Computed values

With PBE0-D3(BJ), we obtain for the gas-phase reaction P(OiPr)3 → P(OiPr)2 + OiPr a P-O distance to the leaving ligand in the reactant of 1.643 Å, a total Wiberg-Mayer bond order to the leaving ligand of 0.79, a relaxed force constant of the bond that breaks of 383 N/m, a Bader charge on the leaving ligand in the reactant of -0.77 e and an electronic dissociation energy to unrelaxed fragments of 394 kJ/mol.

With PBE0-D3(BJ), we obtain for the gas-phase reaction PH2(OSiMe3) → PH2 + OSiMe3 a P-O distance to the leaving ligand in the reactant of 1.630 Å, a total Wiberg-Mayer bond order to the leaving ligand of 0.85, a relaxed force constant of the bond that breaks of 443 N/m, a Bader charge on the leaving ligand in the reactant of -0.76 e and an electronic dissociation energy to unrelaxed fragments of 387 kJ/mol.